RPBE predicts that a single Hf adatom on Rh(111) (remark: the same calculation in r2SCAN+rVV10 missed its lab check on metal adatoms) has an adatom adsorption energy E_ads (gas-phase atom as zero, negative if bound) of -6.921 eV.